DFT results

Crystal, Symmetry, Method, Result
FeCoIr2, I-4m2, DFT-r2SCAN, calculated energy gap including spin-orbit interaction 0.00 eV
CuTl₃Te₂Se₆, "C2/m, no. 12", r²SCAN+rVV10, centre of gravity of the occupied Te 5s states with respect to the Fermi energy -11.99 eV; 5p orbital population per Te atom (occupied states) 3.3; 4p orbital population per Se atom (occupied states) 4.5; centre of gravity of the occupied Se 4p states with respect to the Fermi energy -3.21 eV
Nb₂BaO₆, "P3̄1m, no. 162", r²SCAN with spin–orbit coupling, hole-band spin splitting 0.00 meV; valence-band linear Rashba/Dresselhaus spin-splitting coefficient 0.00 eV Å; spin-orbit-induced spin splitting in the conduction band 0.00 meV; spin-splitting coefficient α_CB 0.00 eV Å
Ga₄AgCu, "P4/mmm, no. 123", DFT-r2SCAN, main component V_zz of the EFG tensor at Cu 0.67 ×10²¹ V/m²; copper electric field gradient (EFG) asymmetry parameter 0.00; Cu quadrupolar coupling magnitude 3.58 MHz; highest-frequency Cu NQR line 1.79 MHz; main component V_zz of the EFG tensor at Ag -4.61 ×10²¹ V/m²; silver electric field gradient (EFG) asymmetry parameter 0.00
AgHg2PO4, Pbam, DFT-r2SCAN, B_0 70 GPa
MoTaKO₆, "P3, no. 143", DFT-HSE06, calculated minimum direct band gap 4.66 eV; calculated energy gap including spin-orbit interaction 4.62 eV; calculated lowest direct energy gap with spin–orbit effects 4.62 eV
B1 LuSe, -, DFT-r2SCAN, "real part of the dielectric constant at a wavelength of 633 nm -6.3; optical dielectric constant (imaginary part, 633 nm) 3.1"
PdAu2In2, R-3m, DFT-r2SCAN, unscreened Drude plasma energy 8.03 eV; smallest eigenvalue of the unscreened plasma frequency tensor 7.12 eV; lowest plasmon energy 11.20 eV; plasmonic quality factor −ε_1/ε_2 at 633 nm 0.43; solar absorptance of an opaque sample 29 %; daylight transmittance of a 10 nm film 26 %